Computed values

hexagonal boron nitride (P-6m2), 2D sheet, 3 monolayers; HSE; electron affinity: 0.83 eV; vs experiment: BN (cubic, F-43m): electron affinity = -0.3 eV